Computed values

We ran GGA-PBEsol on phenacite-type Ge3N4 and found that its atomic volume is 12.4 Å^3/atom.